DFT results

* crystalline Si<sub>3</sub>Ge (P-4m2) with 3.8×10²⁰ cm⁻³ of Tl impurities at 1.04% Si-site occupancy, ordered-alloy crystal, periodically repeated neutral dopant, C2v site next to 2 Si and 2 Ge, fixed undoped r2SCAN cell, no spin–orbit coupling: LAK on r2SCAN geometries (remark: not checked against measurements; another form is close in energy, and other methods may prefer it; its carriers are neither clearly free nor bound; the valence band edge is ill-defined) shift on doping of the fourth-lowest level into which the valence band edge splits 0.250 eV, spectral weight of the fourth-lowest level into which the valence band edge splits 31 %